Relaxed structures from a DFT study of Hf on Pt's site in free-standing monolayer 1T-PtSe2

They can include metastable forms and reference structures, such as a clean host or a free molecule. Learned potentials proposed many of the starting structures, and made any amorphous part.

A slab (HfPt24Se50, charge -1, net moment 1 μB), relaxed in HSE06:
75
Lattice="18.4601 0 0 -9.23 15.9869 0 0 0 19" pbc="T T F"
Se 16.403 0.988 7.877
Se 1.908 1.137 8.193
Se 9.222 13.777 8.209
Se 5.543 1.068 8.283
Se 9.239 1.061 8.294
Se 12.938 1.057 8.287
Se 3.667 4.256 8.32
Se 7.386 4.264 8.295
Se 11.09 4.262 8.298
Se 12.93 7.448 8.305
Se -1.837 7.461 8.346
Se 1.842 7.456 8.328
Se 5.537 7.452 8.306
Se 9.234 7.453 8.303
Se 11.073 10.647 8.284
Se -3.692 10.655 8.31
Se 0.002 10.655 8.321
Se 3.695 10.655 8.308
Se 7.386 10.668 8.303
Se 1.852 13.845 8.305
Se 5.531 13.818 8.283
Se -5.55 13.855 8.284
Se -1.846 13.856 8.296
Se -0.008 4.28 8.369
Se 14.828 4.257 8.355
Hf 18.182 0.194 9.524
Pt 3.672 0.006 9.57
Pt 7.38 0.001 9.594
Pt 16.641 3.142 9.636
Pt 1.841 3.2 9.639
Pt 5.535 3.193 9.595
Pt 9.237 3.193 9.595
Pt 12.942 3.188 9.598
Pt -3.681 6.399 9.638
Pt 3.688 6.387 9.621
Pt 7.387 6.389 9.605
Pt 11.084 6.388 9.608
Pt -5.539 9.595 9.604
Pt -1.848 9.6 9.627
Pt 1.848 9.597 9.624
Pt 5.542 9.59 9.605
Pt 9.232 9.59 9.597
Pt -3.703 12.797 9.594
Pt -0.003 12.793 9.609
Pt 3.692 12.779 9.613
Pt 7.38 12.786 9.605
Pt 11.065 12.793 9.578
Pt 1.861 15.985 9.596
Pt 5.547 15.966 9.559
Pt -0.001 6.406 9.658
Se 3.702 2.113 10.9
Se 7.385 2.131 10.892
Se 11.083 2.127 10.893
Se 14.776 2.083 10.884
Se 1.853 5.325 10.942
Se 5.542 5.319 10.91
Se 9.233 5.32 10.904
Se 12.928 5.313 10.909
Se -3.696 8.541 10.929
Se 0 8.549 10.943
Se 3.697 8.527 10.916
Se 7.387 8.522 10.907
Se 11.077 8.527 10.9
Se -5.546 11.735 10.899
Se -1.856 11.743 10.912
Se 1.836 11.732 10.929
Se 5.541 11.715 10.91
Se 9.236 11.726 10.89
Se -7.382 14.915 10.896
Se -3.714 14.933 10.883
Se 0.003 14.927 10.903
Se 3.723 14.933 10.893
Se -1.848 5.466 11.026
Se 0.012 2.264 11.123
Se 7.25 14.846 11.06

A slab (HfPt24Se50, charge -2), relaxed in HSE06:
75
Lattice="18.4601 0 0 -9.23 15.9869 0 0 0 19" pbc="T T F"
Se 4.106 4.505 7.674
Se 1.926 1.09 7.841
Se 5.542 1.058 7.957
Se 9.246 1.07 8.011
Se 16.482 1.143 7.952
Se 7.438 4.291 7.959
Se 11.079 4.295 8.008
Se 1.831 7.436 8
Se 5.572 7.501 7.984
Se 9.265 7.505 8.03
Se -0.011 10.644 8.02
Se 3.703 10.658 8.039
Se -5.557 13.829 8.047
Se -1.854 13.84 8.011
Se 1.848 13.849 8.026
Se 12.924 1.059 8.057
Se -0.073 4.178 8.096
Se 14.793 4.243 8.075
Se -1.858 7.444 8.051
Se 12.933 7.469 8.056
Se -3.696 10.654 8.052
Se 7.4 10.679 8.06
Se 11.074 10.702 8.086
Se 5.55 13.858 8.086
Se 9.217 13.906 8.126
Pt 5.575 3.223 9.207
Pt 3.727 6.393 9.234
Pt 3.699 0.016 9.278
Pt 7.377 0.002 9.289
Pt 1.789 3.107 9.253
Pt 9.242 3.204 9.308
Pt 12.9 3.193 9.344
Pt 0.007 6.35 9.325
Pt 7.401 6.411 9.285
Pt 11.082 6.408 9.342
Pt -1.843 9.579 9.342
Pt 1.844 9.57 9.31
Pt 5.544 9.6 9.343
Pt -3.695 12.792 9.341
Pt -0.004 12.78 9.32
Pt 1.842 15.979 9.337
Pt 14.754 0 9.384
Pt -3.685 6.382 9.367
Pt -5.537 9.604 9.363
Pt 9.236 9.617 9.369
Pt -7.389 12.83 9.405
Pt 3.688 12.782 9.351
Pt 7.378 12.809 9.403
Hf 0.014 0.418 9.547
Pt 16.567 3.167 9.453
Se 3.699 2.191 10.475
Se 1.905 5.228 10.496
Se 5.549 5.322 10.531
Se 7.372 2.128 10.589
Se 11.072 2.115 10.649
Se 9.223 5.328 10.608
Se 0.016 8.503 10.621
Se 3.674 8.499 10.621
Se 7.379 8.521 10.629
Se -1.838 11.722 10.637
Se 1.832 11.703 10.624
Se -0.018 14.914 10.618
Se -3.697 14.95 10.601
Se 14.688 2.116 10.707
Se -1.835 5.32 10.676
Se 12.91 5.319 10.653
Se -3.684 8.524 10.658
Se 11.082 8.533 10.666
Se -5.521 11.73 10.672
Se 5.51 11.728 10.688
Se 9.224 11.744 10.691
Se 3.68 14.912 10.66
Se -7.26 14.929 10.767
Se 7.303 14.881 10.778
Se -0.478 2.149 11.326

A slab (HfPt24Se50, charge +2, net moment 2 μB), relaxed in rev-vdW-DF2:
75
Lattice="18.5935 0 0 -9.2967 16.1024 0 0 0 19" pbc="T T F"
Se 1.945 1.123 7.996
Se 16.651 1.122 7.995
Se 9.297 13.852 7.989
Se 7.425 4.288 8.144
Se 11.166 4.288 8.142
Se 9.296 7.527 8.143
Se 5.542 1.05 8.169
Se 9.295 1.053 8.17
Se 13.049 1.051 8.165
Se 0 4.284 8.167
Se 3.682 4.277 8.169
Se 14.911 4.277 8.165
Se -1.844 7.516 8.197
Se 1.845 7.515 8.198
Se 5.559 7.525 8.171
Se 13.034 7.526 8.17
Se -3.71 10.748 8.199
Se 0 10.735 8.212
Se 3.71 10.748 8.197
Se 7.434 10.776 8.167
Se 11.159 10.777 8.167
Se -1.867 13.942 8.199
Se 1.866 13.942 8.197
Se -5.586 13.96 8.169
Se 5.587 13.961 8.167
Pt 3.671 0 9.503
Pt 7.419 0 9.502
Pt 11.174 0 9.499
Pt 14.923 0.001 9.499
Pt -1.836 3.18 9.499
Pt 1.835 3.179 9.501
Pt 5.564 3.213 9.477
Pt 9.296 3.219 9.469
Pt 13.03 3.213 9.472
Pt -3.709 6.425 9.5
Pt 0 6.425 9.526
Pt 3.71 6.426 9.502
Pt 7.436 6.442 9.469
Pt 11.158 6.442 9.468
Pt -5.587 9.677 9.501
Pt -1.861 9.661 9.533
Pt 1.861 9.661 9.532
Pt 5.587 9.678 9.501
Pt 9.297 9.678 9.474
Pt -7.461 12.923 9.501
Pt -3.733 12.89 9.528
Pt 0 12.884 9.532
Pt 3.733 12.891 9.525
Pt 7.461 12.924 9.499
Hf 9.299 16.089 9.5
Se 3.71 2.142 10.835
Se 14.883 2.143 10.831
Se 7.431 2.161 10.804
Se 11.164 2.161 10.802
Se -1.863 5.327 10.833
Se 1.862 5.326 10.835
Se 5.587 5.355 10.805
Se 9.297 5.368 10.789
Se 13.007 5.354 10.802
Se -3.737 8.577 10.831
Se 3.737 8.578 10.831
Se 7.453 8.588 10.803
Se 11.141 8.587 10.803
Se -5.616 11.827 10.835
Se 5.616 11.828 10.833
Se 9.296 11.818 10.833
Se -3.752 15.052 10.836
Se 0.001 15.051 10.83
Se 3.752 15.053 10.832
Se 0 8.575 10.858
Se -1.87 11.815 10.859
Se 1.871 11.815 10.858
Se -0.002 2.242 11.003
Se -7.351 14.978 11.011
Se 7.349 14.979 11.008

A slab (HfPt63Se128, charge +2, net moment 2 μB), relaxed in r2SCAN+rVV10:
192
Lattice="29.4756 0 0 -14.7378 25.5266 0 0 0 19" pbc="T T F"
Se 1.927 1.112 8.004
Se 27.551 1.112 8.005
Se 14.739 23.295 7.999
Se 5.49 1.044 8.169
Se 23.986 1.045 8.168
Se 9.19 1.052 8.17
Se 12.888 1.051 8.171
Se 16.587 1.052 8.171
Se 20.285 1.052 8.169
Se 0 4.241 8.165
Se 3.651 4.234 8.166
Se 7.35 4.244 8.158
Se 11.043 4.245 8.161
Se 14.738 4.244 8.161
Se 18.432 4.245 8.161
Se 22.125 4.244 8.158
Se 25.824 4.235 8.166
Se -1.83 7.432 8.18
Se 1.829 7.432 8.18
Se 5.507 7.434 8.169
Se 9.198 7.441 8.161
Se 12.891 7.442 8.157
Se 16.584 7.442 8.157
Se 20.277 7.441 8.16
Se 23.968 7.434 8.168
Se -3.674 10.631 8.181
Se 0 10.63 8.187
Se 3.673 10.631 8.181
Se 7.356 10.636 8.171
Se 11.045 10.64 8.162
Se 14.738 10.641 8.158
Se 18.43 10.641 8.161
Se 22.12 10.637 8.17
Se -5.52 13.832 8.182
Se -1.839 13.827 8.19
Se 1.839 13.827 8.19
Se 5.52 13.832 8.182
Se 9.205 13.839 8.172
Se 12.892 13.84 8.162
Se 16.583 13.84 8.162
Se 20.271 13.839 8.172
Se -7.369 17.032 8.185
Se -3.685 17.022 8.192
Se 0 17.019 8.195
Se 3.684 17.022 8.191
Se 7.369 17.032 8.184
Se 11.054 17.041 8.171
Se 14.738 17.038 8.159
Se 18.422 17.041 8.172
Se -9.217 20.227 8.186
Se -5.534 20.213 8.192
Se -1.845 20.207 8.192
Se 1.845 20.207 8.191
Se 5.534 20.212 8.19
Se 9.218 20.227 8.184
Se 12.897 20.248 8.17
Se 16.579 20.248 8.17
Se -11.066 23.406 8.17
Se -7.389 23.394 8.185
Se -3.697 23.392 8.184
Se 0 23.391 8.182
Se 3.696 23.393 8.183
Se 7.389 23.395 8.183
Se 11.067 23.407 8.169
Pt 3.644 -0.001 9.501
Pt 7.34 0 9.501
Pt 11.04 0 9.5
Pt 14.738 0 9.5
Pt 18.435 0 9.499
Pt 22.136 0 9.499
Pt 25.831 0.001 9.501
Pt -1.824 3.159 9.497
Pt 1.822 3.158 9.497
Pt 5.506 3.18 9.484
Pt 9.197 3.186 9.487
Pt 12.89 3.187 9.489
Pt 16.585 3.187 9.489
Pt 20.278 3.186 9.487
Pt 23.969 3.18 9.483
Pt -3.671 6.359 9.498
Pt 0 6.36 9.512
Pt 3.67 6.358 9.498
Pt 7.357 6.372 9.487
Pt 11.046 6.377 9.483
Pt 14.738 6.378 9.482
Pt 18.429 6.378 9.483
Pt 22.118 6.373 9.486
Pt -5.52 9.562 9.498
Pt -1.84 9.56 9.51
Pt 1.839 9.559 9.51
Pt 5.52 9.562 9.499
Pt 9.205 9.57 9.489
Pt 12.893 9.573 9.483
Pt 16.582 9.573 9.483
Pt 20.27 9.57 9.489
Pt -7.369 12.764 9.5
Pt -3.685 12.758 9.51
Pt 0 12.757 9.515
Pt 3.685 12.758 9.509
Pt 7.369 12.763 9.5
Pt 11.053 12.769 9.489
Pt 14.738 12.77 9.484
Pt 18.423 12.769 9.489
Pt -9.218 15.965 9.502
Pt -5.532 15.957 9.512
Pt -1.844 15.954 9.517
Pt 1.845 15.954 9.516
Pt 5.532 15.957 9.511
Pt 9.218 15.965 9.501
Pt 12.898 15.967 9.488
Pt 16.577 15.967 9.488
Pt -3.691 19.149 9.518
Pt 0 19.148 9.517
Pt 3.691 19.149 9.516
Pt -11.067 19.168 9.502
Pt -7.38 19.154 9.515
Pt 7.38 19.155 9.513
Pt 11.068 19.169 9.501
Pt 14.738 19.166 9.486
Pt -9.231 22.347 9.518
Pt -5.541 22.341 9.515
Pt -1.847 22.34 9.511
Pt 1.847 22.34 9.51
Pt 5.541 22.341 9.512
Pt 9.231 22.347 9.516
Pt -12.915 22.368 9.501
Pt 12.916 22.369 9.501
Hf 14.741 25.513 9.499
Se 3.67 2.121 10.831
Se 7.349 2.132 10.816
Se 11.041 2.134 10.816
Se 14.738 2.135 10.817
Se 18.434 2.134 10.816
Se 22.127 2.132 10.816
Se 25.805 2.121 10.831
Se -1.841 5.28 10.829
Se 1.839 5.279 10.829
Se 5.519 5.3 10.815
Se 9.204 5.314 10.81
Se 12.893 5.32 10.808
Se 16.583 5.32 10.808
Se 20.271 5.314 10.809
Se 23.955 5.3 10.815
Se -3.684 8.487 10.828
Se 0 8.489 10.838
Se 3.683 8.486 10.828
Se 7.368 8.496 10.816
Se 11.053 8.505 10.808
Se 14.738 8.508 10.805
Se 18.422 8.505 10.808
Se 22.107 8.496 10.815
Se -5.533 11.688 10.828
Se -1.845 11.687 10.837
Se 1.845 11.687 10.837
Se 5.533 11.688 10.828
Se 9.218 11.695 10.818
Se 12.898 11.7 10.808
Se 16.577 11.7 10.808
Se 20.258 11.695 10.818
Se -7.382 14.89 10.83
Se -3.692 14.886 10.838
Se 0 14.886 10.841
Se 3.693 14.886 10.838
Se 7.382 14.89 10.829
Se 11.065 14.896 10.817
Se 14.738 14.897 10.811
Se 18.41 14.896 10.817
Se -9.231 18.092 10.832
Se -5.539 18.085 10.841
Se -1.846 18.084 10.843
Se 1.847 18.085 10.842
Se 5.54 18.086 10.839
Se 9.231 18.093 10.831
Se 12.909 18.095 10.818
Se 16.566 18.094 10.818
Se -11.088 21.293 10.834
Se -7.387 21.283 10.844
Se -3.694 21.282 10.84
Se 0.001 21.282 10.838
Se 3.695 21.282 10.838
Se 7.388 21.284 10.841
Se 11.088 21.294 10.832
Se 14.738 21.285 10.833
Se -9.247 24.482 10.833
Se -5.547 24.475 10.831
Se -1.849 24.475 10.829
Se 1.85 24.475 10.828
Se 5.548 24.475 10.829
Se 9.247 24.482 10.831
Se -0.001 2.222 10.99
Se -12.809 24.411 11.001
Se 12.809 24.413 10.999

A slab (HfPt24Se50, charge +1, net moment 1 μB), relaxed in rev-vdW-DF2:
75
Lattice="18.5935 0 0 -9.2967 16.1024 0 0 0 19" pbc="T T F"
Se 9.28 13.758 7.907
Se 16.648 1.09 7.997
Se 1.843 1.097 8.138
Se 0.025 4.295 8.144
Se 9.309 7.516 8.15
Se 13.064 1.043 8.17
Se 5.517 1.064 8.197
Se 9.291 1.061 8.167
Se 3.716 4.307 8.17
Se 7.434 4.285 8.163
Se 11.173 4.282 8.157
Se 14.904 4.286 8.153
Se -1.85 7.518 8.177
Se 1.861 7.528 8.18
Se 5.581 7.53 8.167
Se 13.036 7.523 8.176
Se -0.006 10.741 8.192
Se 3.712 10.747 8.191
Se -3.724 10.753 8.189
Se 7.439 10.77 8.166
Se 11.164 10.762 8.167
Se 1.86 13.943 8.188
Se 5.572 13.944 8.17
Se -5.606 13.987 8.19
Se -1.881 13.953 8.189
Pt -1.815 3.17 9.444
Pt 7.413 0.006 9.5
Pt 11.171 0 9.49
Pt 1.862 3.225 9.498
Pt 5.567 3.225 9.499
Pt 9.302 3.216 9.485
Pt 13.044 3.207 9.475
Pt -3.7 6.422 9.494
Pt 0.011 6.433 9.495
Pt 7.445 6.44 9.479
Pt 11.169 6.434 9.481
Pt 3.726 6.452 9.497
Pt -5.584 9.674 9.504
Pt -1.865 9.663 9.509
Pt 1.856 9.667 9.515
Pt 5.588 9.677 9.497
Pt 9.3 9.665 9.475
Pt -3.743 12.899 9.519
Pt -0.011 12.889 9.513
Pt 3.72 12.886 9.521
Pt 7.447 12.898 9.499
Pt 11.119 12.908 9.494
Hf 9.13 15.816 9.503
Pt 5.619 16.083 9.503
Pt 3.654 0.012 9.551
Se 14.917 2.138 10.805
Se 7.437 2.156 10.817
Se 11.175 2.151 10.805
Se -1.836 5.31 10.798
Se 13.025 5.347 10.805
Se 1.874 5.371 10.824
Se 5.59 5.375 10.814
Se 9.306 5.365 10.802
Se -3.726 8.577 10.827
Se -0.005 8.579 10.831
Se 3.731 8.597 10.827
Se 7.452 8.587 10.803
Se 11.146 8.582 10.807
Se -5.628 11.835 10.825
Se -1.878 11.816 10.837
Se 1.854 11.818 10.845
Se 5.608 11.825 10.829
Se 9.29 11.798 10.827
Se 3.738 15.049 10.829
Se -3.739 15.05 10.841
Se -0.002 15.05 10.818
Se 0.029 2.145 10.86
Se 3.708 2.168 10.851
Se -7.378 14.963 11
Se 7.272 14.914 11.093

A slab (HfPt63Se128, charge +1, net moment 1 μB), relaxed in r2SCAN+rVV10:
192
Lattice="29.4756 0 0 -14.7378 25.5266 0 0 0 19" pbc="T T F"
Se 14.721 23.229 7.938
Se 27.547 1.09 7.993
Se 1.851 1.099 8.099
Se 25.825 4.239 8.144
Se 0.02 4.251 8.143
Se 12.897 7.44 8.148
Se 16.591 7.438 8.149
Se 14.745 10.635 8.148
Se 20.287 1.048 8.159
Se 24 1.031 8.161
Se 5.464 1.056 8.192
Se 9.18 1.058 8.174
Se 12.884 1.054 8.168
Se 16.586 1.051 8.164
Se 7.35 4.25 8.164
Se 11.043 4.246 8.158
Se 14.74 4.243 8.154
Se 18.439 4.242 8.153
Se 22.134 4.237 8.15
Se 3.673 4.262 8.164
Se -1.825 7.439 8.164
Se 9.206 7.444 8.154
Se 20.285 7.437 8.156
Se 23.975 7.434 8.162
Se 1.845 7.451 8.17
Se 5.523 7.451 8.163
Se -3.673 10.635 8.178
Se 0.003 10.64 8.182
Se 3.681 10.643 8.179
Se 7.365 10.642 8.164
Se 11.052 10.638 8.151
Se 18.437 10.635 8.158
Se 22.123 10.634 8.17
Se -5.522 13.832 8.186
Se -1.842 13.831 8.192
Se 1.839 13.833 8.192
Se 5.521 13.834 8.182
Se 9.207 13.835 8.165
Se 12.896 13.831 8.152
Se 16.588 13.833 8.157
Se 20.273 13.836 8.174
Se -7.373 17.032 8.189
Se -3.69 17.024 8.196
Se -0.005 17.021 8.199
Se 3.679 17.021 8.195
Se 7.364 17.025 8.183
Se 11.051 17.029 8.165
Se 14.737 17.026 8.153
Se 18.422 17.039 8.176
Se -9.228 20.231 8.192
Se -5.542 20.216 8.194
Se -1.852 20.209 8.193
Se 1.838 20.206 8.193
Se 5.526 20.206 8.19
Se 9.208 20.213 8.182
Se 12.889 20.234 8.167
Se 16.574 20.238 8.171
Se -11.087 23.425 8.189
Se -7.404 23.402 8.192
Se -3.705 23.396 8.184
Se -0.006 23.393 8.18
Se 3.691 23.389 8.178
Se 7.384 23.383 8.178
Se 11.055 23.385 8.165
Pt -1.804 3.147 9.45
Pt 3.625 0.01 9.539
Pt 7.33 0.009 9.508
Pt 11.035 0.004 9.497
Pt 14.735 0.001 9.493
Pt 18.435 -0.002 9.49
Pt 1.842 3.193 9.494
Pt 5.507 3.196 9.499
Pt 9.197 3.192 9.49
Pt 12.892 3.189 9.482
Pt 16.588 3.186 9.479
Pt 20.285 3.181 9.478
Pt 23.984 3.172 9.469
Pt -3.657 6.354 9.482
Pt 0.014 6.37 9.489
Pt 3.686 6.385 9.493
Pt 7.366 6.383 9.484
Pt 11.053 6.38 9.476
Pt 14.743 6.377 9.472
Pt 18.435 6.373 9.475
Pt 22.127 6.367 9.478
Pt -5.514 9.559 9.495
Pt -1.834 9.563 9.501
Pt 1.845 9.573 9.505
Pt 5.528 9.575 9.494
Pt 9.213 9.573 9.48
Pt 12.899 9.57 9.471
Pt 16.587 9.567 9.473
Pt 20.276 9.565 9.484
Pt -7.366 12.761 9.5
Pt -3.684 12.76 9.51
Pt -0.001 12.763 9.515
Pt 3.685 12.766 9.51
Pt 7.371 12.766 9.496
Pt 11.055 12.763 9.48
Pt 14.741 12.762 9.474
Pt 18.426 12.762 9.486
Pt -9.219 15.962 9.504
Pt -5.534 15.958 9.514
Pt -1.848 15.957 9.521
Pt 1.839 15.957 9.521
Pt 5.527 15.957 9.512
Pt 9.214 15.958 9.496
Pt 12.896 15.955 9.481
Pt 16.577 15.958 9.485
Pt -0.007 19.15 9.52
Pt 3.683 19.148 9.519
Pt 7.371 19.146 9.512
Pt 14.731 19.15 9.482
Pt -7.387 19.157 9.516
Pt -3.697 19.152 9.519
Pt 11.059 19.152 9.497
Pt 18.402 19.165 9.507
Pt -5.55 22.345 9.514
Pt -1.854 22.341 9.509
Pt 1.841 22.339 9.508
Pt 5.533 22.335 9.509
Pt 9.221 22.332 9.513
Pt 12.901 22.343 9.499
Pt -9.245 22.354 9.524
Pt 16.542 22.359 9.501
Hf 14.615 25.319 9.502
Pt 7.4 25.519 9.487
Pt 11.097 25.506 9.495
Se 3.668 2.142 10.845
Se 7.352 2.138 10.826
Se 11.044 2.136 10.813
Se 14.74 2.134 10.807
Se 18.438 2.131 10.805
Se 22.137 2.125 10.802
Se 25.834 2.112 10.804
Se -1.817 5.263 10.797
Se 1.853 5.313 10.822
Se 5.528 5.322 10.818
Se 9.211 5.322 10.808
Se 12.898 5.32 10.8
Se 16.588 5.316 10.798
Se 20.28 5.309 10.8
Se 23.971 5.291 10.8
Se -3.673 8.481 10.818
Se 0.006 8.492 10.825
Se 3.691 8.509 10.825
Se 7.375 8.508 10.81
Se 11.059 8.507 10.799
Se 14.743 8.505 10.794
Se 18.428 8.5 10.8
Se 22.115 8.49 10.809
Se -5.528 11.685 10.825
Se -1.843 11.688 10.833
Se 1.844 11.696 10.836
Se 5.534 11.699 10.826
Se 9.219 11.697 10.809
Se 12.901 11.695 10.798
Se 16.58 11.693 10.8
Se 20.263 11.69 10.813
Se -7.382 14.889 10.83
Se -3.694 14.888 10.839
Se -0.004 14.89 10.844
Se 3.687 14.891 10.84
Se 7.378 14.89 10.826
Se 11.062 14.888 10.81
Se 14.737 14.886 10.804
Se 18.411 14.889 10.816
Se -9.234 18.092 10.835
Se -5.545 18.089 10.841
Se -1.853 18.088 10.844
Se 1.839 18.087 10.845
Se 5.531 18.084 10.841
Se 9.223 18.084 10.828
Se 12.902 18.079 10.812
Se 16.56 18.084 10.816
Se -11.107 21.298 10.833
Se -7.397 21.287 10.844
Se -3.702 21.286 10.837
Se -0.007 21.285 10.836
Se 3.687 21.282 10.836
Se 7.378 21.276 10.841
Se 11.081 21.277 10.827
Se 14.726 21.264 10.83
Se -9.245 24.484 10.846
Se -5.551 24.48 10.829
Se -1.853 24.477 10.822
Se 1.847 24.475 10.819
Se 5.547 24.474 10.818
Se 9.243 24.474 10.823
Se 0.024 2.155 10.893
Se -12.83 24.4 11
Se 12.755 24.359 11.062

A slab (HfPt24Se50), relaxed in rev-vdW-DF2:
75
Lattice="18.5935 0 0 -9.2967 16.1024 0 0 0 19" pbc="T T F"
Se 16.555 1.162 7.909
Se 1.863 1.099 8.139
Se 9.295 13.871 8.056
Se 5.565 1.066 8.182
Se 9.303 1.066 8.178
Se 13.043 1.054 8.175
Se 0.011 4.292 8.184
Se 3.697 4.283 8.187
Se 7.433 4.292 8.171
Se 11.161 4.291 8.163
Se 14.898 4.287 8.168
Se -1.853 7.512 8.192
Se 1.852 7.518 8.194
Se 5.579 7.525 8.172
Se 9.3 7.521 8.168
Se 13.031 7.513 8.183
Se -3.716 10.736 8.192
Se 0.001 10.737 8.197
Se 3.717 10.75 8.196
Se 11.168 10.734 8.171
Se 7.446 10.785 8.19
Se -5.585 13.962 8.183
Se -1.861 13.953 8.192
Se 1.866 13.951 8.195
Se 5.582 13.952 8.189
Pt 3.688 0.002 9.505
Pt 7.43 0.001 9.507
Pt 11.17 0.001 9.506
Pt 14.9 0.002 9.504
Hf 18.284 0.028 9.507
Pt 1.851 3.218 9.527
Pt 5.571 3.218 9.499
Pt 9.297 3.22 9.493
Pt 13.023 3.217 9.484
Pt 16.745 3.195 9.486
Pt -3.707 6.426 9.509
Pt 0.003 6.435 9.519
Pt 3.72 6.44 9.502
Pt 7.439 6.444 9.494
Pt 11.159 6.441 9.493
Pt -5.576 9.664 9.51
Pt -1.858 9.661 9.518
Pt 1.863 9.664 9.519
Pt 5.589 9.677 9.503
Pt 9.3 9.67 9.494
Pt -3.726 12.887 9.513
Pt 0 12.885 9.519
Pt 3.726 12.888 9.527
Pt 7.446 12.907 9.529
Pt 11.147 12.889 9.489
Se 3.714 2.142 10.83
Se 7.436 2.153 10.82
Se 11.164 2.155 10.816
Se 14.878 2.151 10.823
Se -1.851 5.319 10.823
Se 1.871 5.371 10.844
Se 5.581 5.369 10.821
Se 9.297 5.368 10.815
Se 13.014 5.355 10.816
Se -3.717 8.578 10.84
Se 0.003 8.584 10.845
Se 3.734 8.59 10.829
Se 7.443 8.592 10.82
Se 11.15 8.586 10.819
Se -5.597 11.819 10.827
Se -1.864 11.812 10.841
Se 1.864 11.813 10.849
Se 5.597 11.815 10.846
Se 9.307 11.814 10.829
Se -3.734 15.04 10.829
Se 0.006 15.038 10.835
Se 3.749 15.051 10.835
Se -7.44 15.012 10.866
Se 0 2.253 10.98
Se 7.266 14.949 11.091
